Formula	Space group	System	Functional	Result
ordered Sn0.5Ge0.5S0.5Se0.5	P21/m, No. 11	isolated sheet, 2L	LDA	calculated smallest direct gap 1.130 eV
GaAl5As6	C222, No. 21	-	DD-RSH-CAM	calculated widest gap near the Fermi level 2.106 eV; calculated gap between filled and empty levels 2.106 eV